First-principles data

According to HSE06 ΔSCF on r²SCAN geometries, an O self-interstitial in cubic Y₂O₃ (charge +2, atom: Y with 7 O at 2.15 to 2.72 Å, 2.5 Å from the defect) (remark: such values missed their lab check, which had only other elements) has an Y 3d core-level shift relative to the same site in the perfect crystal of 0.81 eV and an Y 3d binding energy minus its site-averaged value in the defect-free lattice of 0.90 eV.